DFT results

gas-phase reaction Ga(NMe2) → Ga + NMe2 / CCSD(T)//PBE0-D3(BJ) (remark: not checked against measurements) / bond strength as the dissociation enthalpy at T = 298 K: 308.3 kJ/mol
gas-phase reaction BEt2 → BEt + Et / ωB97M-V//PBE0-D3(BJ) (remark: not checked against measurements) / bond strength as the dissociation enthalpy at T = 298 K: 296.4 kJ/mol / Gibbs energy change on reaction at 298 K and 1 bar: 244 kJ/mol / Gibbs energy change on reaction at 500 K and 1 bar: 207 kJ/mol / Gibbs energy change on reaction at 700 K and 1 bar: 171 kJ/mol
gas-phase reaction WF2 → WF + F / PBE0-D3(BJ) (remark: spin-orbit coupling is treated only roughly; a ground state's spin is unsure) / bond strength as the dissociation enthalpy at T = 298 K: 557.1 kJ/mol / ΔrS(298 K, 1 bar): 143 J/(mol K)
gas-phase reaction TeMeI → TeMe + I / ωB97M-V//PBE0-D3(BJ) (remark: spin-orbit coupling is treated only roughly) / bond strength as the dissociation enthalpy at T = 298 K: 150.5 kJ/mol / Gibbs energy change on reaction at 298 K and 1 bar: 118 kJ/mol / Gibbs energy change on reaction at 500 K and 1 bar: 95 kJ/mol / Gibbs energy change on reaction at 700 K and 1 bar: 72 kJ/mol
gas-phase reaction GaMe2(O2CH) → GaMe2 + O2CH / ωB97M-V//PBE0-D3(BJ) (remark: not checked against measurements) / bond strength as the dissociation enthalpy at T = 298 K: 495.6 kJ/mol / Gibbs energy change on reaction at 298 K and 1 bar: 440 kJ/mol / Gibbs energy change on reaction at 500 K and 1 bar: 401 kJ/mol / Gibbs energy change on reaction at 700 K and 1 bar: 363 kJ/mol
gas-phase reaction RuBr2 → RuBr + Br / CCSD(T)//PBE0-D3(BJ) (remark: not checked against measurements; spin-orbit coupling is treated only roughly; the program warned about an electronic state) / bond strength as the dissociation enthalpy at T = 298 K: 347.0 kJ/mol
the gas-phase reaction GeMe3(OiPr) → GeMe3 + OiPr / CCSD(T)//PBE0-D3(BJ) (remark: not checked against measurements) / bond strength as the dissociation enthalpy at T = 298 K: 407.1 kJ/mol
gas-phase reaction GeCl3(NEtMe) → GeCl2(NEtMe) + Cl / CCSD(T)//PBE0-D3(BJ) / bond strength as the dissociation enthalpy at T = 298 K: 371.8 kJ/mol
gas-phase reaction Mo(OiPr)5 → Mo(OiPr)4 + OiPr / ωB97M(2)//PBE0-D3(BJ) (remark: not checked against measurements; a ground state's spin is unsure) / bond strength as the dissociation enthalpy at T = 298 K: 330.4 kJ/mol
gas-phase reaction HfF4(NH3) → HfF4 + NH3 / CCSD(T)//PBE0-D3(BJ) (remark: not checked against measurements) / bond strength as the dissociation enthalpy at T = 298 K: 99.3 kJ/mol
gas-phase reaction HfF4(NH2Me) → HfF4 + MeNH2 / ωB97M(2)//PBE0-D3(BJ) (remark: not checked against measurements) / bond strength as the dissociation enthalpy at T = 298 K: 113.4 kJ/mol
gas-phase reaction GaH2(vinyl) → GaH2 + vinyl / ωB97M(2)//PBE0-D3(BJ) (remark: not checked against measurements) / bond strength as the dissociation enthalpy at T = 298 K: 360.9 kJ/mol
gas-phase reaction SbH2(OEt) → SbH2 + OEt / PBE0-D3(BJ) (remark: not checked against measurements) / bond strength as the dissociation enthalpy at T = 298 K: 252.9 kJ/mol / ΔrS(298 K, 1 bar): 176 J/(mol K)
gas-phase reaction WOF4(AsH3) → WOF4 + AsH3 / ωB97M-V//PBE0-D3(BJ) (remark: this method missed its lab check) / bond strength as the dissociation enthalpy at T = 298 K: 33.4 kJ/mol / Gibbs energy change on reaction at 298 K and 1 bar: -1 kJ/mol / Gibbs energy change on reaction at 500 K and 1 bar: -27 kJ/mol / Gibbs energy change on reaction at 700 K and 1 bar: -52 kJ/mol
gas-phase reaction SiH3(NHiPr) → SiH3 + NHiPr / CCSD(T)//PBE0-D3(BJ) (remark: not checked against measurements) / bond strength as the dissociation enthalpy at T = 298 K: 402.7 kJ/mol
the gas-phase reaction AsMe2(NMe2) → AsMe2 + NMe2 / PBE0-D3(BJ) (remark: not checked against measurements) / bond strength as the dissociation enthalpy at T = 298 K: 227.5 kJ/mol / ΔrS(298 K, 1 bar): 187 J/(mol K)
gas-phase reaction SiCpH3 → SiH3 + Cp / PBE0-D3(BJ) (remark: not checked against measurements) / bond strength as the dissociation enthalpy at T = 298 K: 286.5 kJ/mol / ΔrS(298 K, 1 bar): 175 J/(mol K)
gas-phase reaction Al(NH2)(NMe2)2 → Al(NH2)(NMe2) + NMe2 / r2SCAN-D4//PBE0-D3(BJ) (remark: not checked against measurements) / bond strength as the dissociation enthalpy at T = 298 K: 351.4 kJ/mol
gas-phase reaction Co(MeCp)(CO)2 → Co(CO)2 + MeCp / ωB97M(2)//PBE0-D3(BJ) (remark: not checked against measurements; far from the other functionals) / bond strength as the dissociation enthalpy at T = 298 K: 474.3 kJ/mol
gas-phase reaction Sr(triaz)2 → Sr(triaz) + triaz, triaz: 1,3-diisopropyltriazenido / ωB97M-V//PBE0-D3(BJ) (remark: not checked against measurements) / bond strength as the dissociation enthalpy at T = 298 K: 409.1 kJ/mol / Gibbs energy change on reaction at 298 K and 1 bar: 351 kJ/mol / Gibbs energy change on reaction at 500 K and 1 bar: 308 kJ/mol / Gibbs energy change on reaction at 700 K and 1 bar: 264 kJ/mol
gas-phase reaction MoCp(CO)2(NO) → Mo(CO)2(NO) + Cp / PBE0-D3(BJ) (remark: not checked against measurements) / bond strength as the dissociation enthalpy at T = 298 K: 484.1 kJ/mol / ΔrS(298 K, 1 bar): 214 J/(mol K)
the gas-phase reaction Ge(NMe2)2(OH)2 → Ge(NMe2)(OH)2 + NMe2 / CCSD(T)//PBE0-D3(BJ) (remark: not checked against measurements) / bond strength as the dissociation enthalpy at T = 298 K: 320.4 kJ/mol
gas-phase reaction Rh(CO)3(NO) → Rh(CO)3 + NO / r2SCAN-D4//PBE0-D3(BJ) (remark: not checked against measurements) / bond strength as the dissociation enthalpy at T = 298 K: 190.4 kJ/mol
the gas-phase reaction Ti(OMe)4(OMe2) → Ti(OMe)4 + Me2O / PBE0-D3(BJ) (remark: not checked against measurements) / bond strength as the dissociation enthalpy at T = 298 K: 29.2 kJ/mol / ΔrS(298 K, 1 bar): 172 J/(mol K)